DFT results

crystal	space group	case	experimental value	functional	remark	result
CdSn2S3	Cmmm	Cmmm site ordering	-	MACE-MPA-0 (machine-learned potential)	-	aggregate shear-wave velocity V_S 1.946 km s⁻¹; Debye temperature derived from elastic moduli 226.5 K
rock-salt TlCl	Fm-3m	-	TlCl (Pm-3m): zone-centre TO phonon = 63 cm⁻¹ (infrared reflectivity oscillator fit)	PET-OMat-S (machine-learned potential)	without LO-TO splitting	ω_max(Γ) 61 cm^-1
SnSi2O6	C222	P2 atomic arrangement with 67% mixed pairs	-	GGA-PBEsol	doubtful: a label or description may not fit the structure that was computed	computed energy gap 3.14 eV
V2Cu2Se3S3	Pm	-	-	r²SCAN+D3(BJ)	-	average DOS within approximately ±0.2 eV of the Fermi level 0.544 states/eV per atom
SnAg2MgSe4	I-42m	+0.75% isotropic strain within the (110) plane	-	vdW-DF2	-	V/N 30.8 Å³/atom
HfCuIn	P-62m	+0.5% biaxial strain in the (0001) plane	-	WC	-	computed energy gap 0.00 eV
GaRu3C	Pm-3m	-	-	HSE	-	polycrystalline Poisson's ratio ν (Hill average) 0.264; longitudinal sound speed in the polycrystalline material 6.983 km s⁻¹; aggregate shear-wave velocity V_S 3.955 km s⁻¹; Debye temperature derived from elastic moduli 563.4 K
Ga3AlIn2Se6	P-1	P-1 atomic arrangement with 20% mixed pairs	-	r²SCAN+D3(BJ)	doubtful: it includes the strain energy of another functional's geometry	formation energy from the elements -0.66 eV atom⁻¹
VPt2S6	P-3m1	at 8 GPa	-	HSE12s	-	highest spin moment of any atom 1.335 μB
HfMnF6	Fm-3m	noncollinear tetrahedral spin configuration	-	HSE	-	magnetic moment per atom 0.00 μ_B/atom
Ba5Ga5Si	P-6m2	-	-	r²SCAN	-	average DOS within approximately ±0.4 eV of the Fermi level 0.372 states/eV per atom
ZnCd7SeTe7	Pmm2	-	-	LMBJ	-	hole conductivity effective mass (directional harmonic mean) 0.334 m_0